Simulation summary

crystal  space group  case  functional  remark  result
monoclinic BiCdI  P2_1/m  -  DFT (LDA)  -  lowest zone-centre optic mode frequency (negative when imaginary) 25.71 cm⁻¹
rhombohedral AlY8Sb3Te4  R-3m  -  MACE-MPA-0 (machine-learned potential)  -  lowest zone-centre optic mode frequency (negative when imaginary) 53.05 cm⁻¹
rhombohedral AlScYLaO6  R3  -  DFT-PBEsol  -  lowest zone-centre optic mode frequency (negative when imaginary) 114.2 cm⁻¹; one-third of the trace of the high-frequency dielectric tensor 4.715; directionally averaged long-wavelength refractive index 2.171; optical birefringence (extraordinary minus ordinary) -0.098
Au2CdGeSe2Te2  Fmm2  -  SevenNet-0 (machine-learned potential)  -  lowest zone-centre optic mode frequency (negative when imaginary) 11.77 cm⁻¹
hexagonal ScYCS  P6_3mc  -  PET-OMAD-S (machine-learned potential)  -  lowest zone-centre optic mode frequency (negative when imaginary) 84.98 cm⁻¹
tetragonal ordered Sn0.75Si0.25O2  I-42m  -  MACE-MPA-0 (machine-learned potential)  -  lowest zone-centre optic mode frequency (negative when imaginary) -66.99 cm⁻¹
rhombohedral AlLa2Te  R-3m  -  DFT-PBEsol  -  lowest zone-centre optic mode frequency (negative when imaginary) 94.86 cm⁻¹
monoclinic GaIn2TeSe2  Cm  -  PET-OMat-S+D3(BJ) (machine-learned potential)  -  lowest zone-centre optic mode frequency (negative when imaginary) 36.02 cm⁻¹
C4H5BrN2O  P-1  at 3 GPa  PET-MAD-S 1.6+D3(BJ) (machine-learned potential)  -  lowest zone-centre optic mode frequency (negative when imaginary) 55.31 cm⁻¹
monoclinic CrCuBaF6  C2  -  SevenNet-0 (machine-learned potential)  -  lowest zone-centre optic mode frequency (negative when imaginary) -49.18 cm⁻¹
Ag3CuAl6  P3m1  -  MACE-MPA-0 (machine-learned potential)  -  lowest zone-centre optic mode frequency (negative when imaginary) 38.97 cm⁻¹
CaCo2AsP  I4mm  -  MACE-MPA-0 (machine-learned potential)  doubtful: it relaxed to a cell whose proportions differ from the given one's by over 8%  lowest zone-centre optic mode frequency (negative when imaginary) 136.4 cm⁻¹